ωB97M-V//ωB97X-D3(BJ) gives gaseous Ni(acac)2 (name: bis(acetylacetonato)nickel) (remark: not checked against measurements; the double hybrid and the other functionals disagree; a ground state's spin is unsure; spin-contaminated) a vertical electron affinity EA_v of 0.35 eV and an EA (adiabatic) of 0.95 eV.

HSE06//r2SCAN+rVV10 gives a single Cu adatom on monolayer MoTe2 (remark: the same calculation in r2SCAN+rVV10 missed its lab check on barriers; the program warned about an electronic state) an Ea for hopping along the fast-diffusion direction of 0.287 eV.

r2SCAN-D4//ωB97X-D3(BJ) gives the electron-attachment-induced fragmentation of vapor-phase SiHBr3 into SiHBr2⁻ and neutral Br (remark: not checked against measurements) a thermochemical reaction threshold ΔE(0 K) of 1.43 eV.

dielectric-dependent range-separated hybrid r2SCAN gives iodine adatom on free-standing monolayer hexagonal BN (remark: such values missed their lab check) a (+/0) thermodynamic transition level above the valence band edge of 0.75 eV, a (+1/0) charge transition level relative to the vacuum level of -7.10 eV, a (0/-) thermodynamic transition level above the valence band edge of 4.00 eV and a (0/-1) charge transition level relative to the vacuum level of -3.85 eV.

r2SCAN-D4//ωB97X-D3(BJ) predicts that the gas-phase dissociative electron attachment e⁻ + LaCl3(NCMe) → LaCl2(NCMe)⁻ + Cl (NCMe: acetonitrile) (remark: not checked against measurements) has a thermochemical reaction threshold ΔE(0 K) of 3.13 eV.

r²SCAN gives As at the In position in InP (charge +2) a radial distance R of the 4 nearest P atoms from As of 2.38 Å and a force constant k of the As–P stretch (4 nearest P atoms) of 4.5 eV/Å².

r²SCAN predicts that an H atom (neighbours Ga at 1.69 Å (which has 4 O), In at 1.94 Å (5 O); nearest O at 2.55 and 2.56 Å) at an O vacancy holding one H (charge +1; as H on metal; the missing O was bonded to 1 In and 2 Ga; nearest metals Ga at 2.0 Å, In at 2.0 Å, Ga at 2.4 Å, Ga at 3.5 Å and Zn at 3.5 Å) in amorphous oxide with a metal composition of In:Ga:Zn = 2:3:1 (remark: such values missed their lab check, which had only other elements; a learned potential made the glass) has a ²H QCC (C_Q) of 0.066 MHz and a quadrupolar asymmetry parameter ηQ of 0.21.

harmonic transition-state theory on r2SCAN+rVV10//rev-vdW-DF2 gives CH3CHCH_ad → CH3CCH_ad + H_ad on Al-terminated γ-TiAl (110) (remark: the same calculation in rev-vdW-DF2 missed its lab check on barriers; the saddle is mainly another motion than the bond's breaking; the slab's lower magnetic state isn't used) a base-10 logarithm of the forward reaction rate constant in s⁻¹ at 200 °C of 7.8, a base-10 logarithm of the forward reaction rate constant in s⁻¹ at 300 °C of 8.7, a base-10 logarithm of the forward reaction rate constant in s⁻¹ at 400 °C of 9.3 and a log10 of the reverse rate constant in s⁻¹ at 300 °C, per site at unit coverages of 1.7.

B3LYP-D4/C-PCM gives the H3O⁺-assisted cleavage of the Si–N bond of Si(NHSiH3)2(OH)-NHSiH3 (a Si3N4 model cluster) by H3PO4 in water (3 further explicit waters, etchant at 1 mol/L, its parts already together, associative path) (remark: this method missed its lab check; ωB97M-V's Si-N barriers are far below those from measured etch rates) a Gibbs energy change at 25 °C on going from the structure at the foot of the ωB97M-V barrier to the one at its top of 38.8 kJ/mol.

PBE0-D3(BJ)//ωB97X-D3(BJ) gives the gas-phase dissociative ionization e⁻ + GaMe2(NCO) → GaMe2 + NCO⁺ + 2 e⁻ (remark: not checked against measurements) a thermochemical reaction threshold ΔE(0 K) of 16.35 eV.

rev-vdW-DF2 gives the reaction SiH3N(CH3)2* → N(CH3)2* + SiH3* on Si-terminated tetragonal MoSi2(112) precovered with 12.1 O per nm² (1.24 nm² cell) (remark: this method missed its lab check on clean surfaces' barriers; the layer has a lower arrangement that the search missed; the surface itself rearranges; may include a further rebuilding of the surface) a ΔETS relative to the clean surface (gas-phase reference for both) of 0.70 eV.

scalar-relativistic Hartree-Fock gives a free pair of neutral carbon and bismuth atoms (lowest electronic state found, relative to the separate atoms) (remark: not checked against measurements) a two-body interaction energy at 0.2 Å separation of 7902.2 eV, a two-body interaction energy at 0.25 Å separation of 4940.4 eV, a two-body interaction energy at 0.3 Å separation of 3242.1 eV, a two-body interaction energy at 0.35 Å separation of 2200.6 eV, a two-body interaction energy at 0.4 Å separation of 1550.1 eV and a two-body interaction energy at 0.45 Å separation of 1125.8 eV.

LAK on r2SCAN geometries gives tetragonal SnO2 (P42/mnm) doped with 8.6×10²⁰ cm⁻³ Cl (1.56% of the O sites) (periodic array of neutral dopants, at the undoped r2SCAN lattice, site symmetry mm2, no spin-orbit coupling) (remark: the same calculation in HSE06 missed its lab check; another form is close in energy, and other methods may prefer it) a theoretical doping-induced change in the separation of the host-like conduction and valence band edges of 0.005 eV.

RPBE//rev-vdW-DF2 predicts that the reaction CHC* → CH* + C* on Rh(111) precovered with 4.0 I per nm² (1.01 nm² cell) (remark: not checked against measurements) has a surface reaction energy ΔE, each adsorbate in its own cell of -0.34 eV.

HISS gives N occupying the oxygen site in amorphous 2:1:2 In-Ga-Zn oxide (at an O site originally bonded to Ga at 1.94 Å, Zn at 1.98 Å, Zn at 1.99 Å, In at 2.22 Å, Fermi level at the conduction band minimum, against ½N2 and ½O2) (remark: a learned potential made the glass; not checked against measurements, and a related check on crystals missed; one site in one model; includes a lasting rearrangement of the glass) an E^f (q = +1) of 6.09 eV.

PBEsol predicts that an anatase cell of 8 TiO2 units with 3 of its titanium atoms replaced by silicon (one quasi-random cell, stress-free, space group P2, the ideal anatase cell's axes a ≤ b, single domain at 0 K and fixed strain) (remark: the same calculation in r2SCAN+rVV10 missed its lab check) has a ⟨εs⟩ of 26.1, a static dielectric tensor component εaa of 27.8, a static κ along the b axis of 27.8 and a c-axis static κ of 22.7.

optB88-vdW//rev-vdW-DF2 predicts that the dissociation step *CHCHCHC → *CHCHC + *CH on the (111) facet of Al3Sc terminated by both Al and Sc (remark: the same calculation in rev-vdW-DF2 missed its lab check; a much lower path may exist) has an activation energy from the adsorbed reactant of 1.37 eV.

r2SCAN+rVV10 predicts that a freestanding Hf0.5Zr0.5O2 membrane with (100) faces and 6 cation layers, derived from the polar oIII polymorph (Pca2_1) (polar axis c, Hf and Zr in alternate planes, with 2 × (O replaced by 2 F) on each face per 26 Å² cell) (remark: not checked against measurements; the k-mesh can miss a band edge) has an ionization energy at the positive polar face of 9.46 eV, an IP (P⁻ surface) of 9.57 eV, an EA (positive polar face) of 4.92 eV, an Eea (negatively polarised face) of 5.03 eV and a theoretical E_gap (counting any surface states) of 4.54 eV.

B2GP-PLYP-D3(BJ)//ωB97X-D3(BJ) predicts that the unimolecular decomposition of HfH2F2(g) to HfH2F(g) and F(g) (remark: not checked against measurements; a structure keeps a stray imaginary mode) has a BDE at 0 K of 7.26 eV.

RPBE//rev-vdW-DF2 predicts that an adlayer of atomic Si on Si-terminated C49-TiSi2(021) (axes a < c < b) (1.36 nm² cell) (remark: not checked against measurements; lies above a mixture of thinner and denser layers in rev-vdW-DF2) has an adsorbate formation energy averaged over the layer, 5.9 nm⁻², with chemical potentials set by SiH4(g) and H2(g) of -0.07 eV, an adsorbate formation energy averaged over the layer, 7.4 nm⁻², with chemical potentials set by SiH4(g) and H2(g) of 0.00 eV, an adsorbate formation energy averaged over the layer, 9.6 nm⁻², with chemical potentials set by SiH4(g) and H2(g) of 0.02 eV and an adsorbate formation energy averaged over the layer, 11.1 nm⁻², with chemical potentials set by SiH4(g) and H2(g) of 0.03 eV.

PBEsol + Landauer transport gives Si solute at the Σ9 (221)[1-10] STGB in fcc Ir (interstitial, 1.13 solute atoms per nm²) (remark: the same calculation in r2SCAN missed its lab check on pure metals' clean boundaries; may not be converged) an impurity-induced excess boundary resistance (resistance × area) of 0.039 fΩ m², a specific resistance of 0.649 fΩ m², a mean reflection coefficient for electrons of 56.2 % and a conductance per area from the Landauer formula of 0.8657 ×10¹⁵ S/m².

harmonic transition-state theory on RPBE//rev-vdW-DF2 gives the reaction Mo(CH2CHCH2)Cp(CO)2* → Mo(cyclo[CCHCHCHCH])(CH2CHCH2)(CO)2* + H* on Mo(110) precovered with 4.6 H per nm² (1.75 nm² cell) (remark: a bond is so stretched that an adsorbate may be little more than its pieces; an adsorbed state may be short-lived; the barrier may be far too high, as the path may not begin at the reactant's lowest pose; may be too fast, as any rise to the separated fragments isn't counted) a base-10 logarithm of the forward reaction rate constant in s⁻¹ at 200 °C of -1.6, a base-10 logarithm of the forward reaction rate constant in s⁻¹ at 300 °C of 0.8 and a base-10 logarithm of the forward reaction rate constant in s⁻¹ at 400 °C of 2.5.

ωB97X-D3(BJ) gives gaseous Sn(iPr)(NMe2)3 (name: tris(dimethylamido)(isopropyl)tin) a distance from the tin centre to a ligand carbon atom of 2.134 Å, a minimum Sn–N distance between central atom and ligand of 2.009 Å, a largest Sn–N separation between centre and ligand of 2.020 Å, a smallest ∠(C–Sn–N) of 110 deg, a max. bond angle C-Sn-N of 116 deg and a smallest N–Sn–N bond angle of 102 deg.

B2GP-PLYP-D3(BJ)//ωB97X-D3(BJ) predicts that the gas-phase dissociative ionization e⁻ + SnCl3(NHtBu) → SnCl3 + NHtBu⁺ (rearranged) + 2 e⁻ (remark: not checked against measurements) has a thermochemical reaction threshold ΔE(0 K) of 7.84 eV.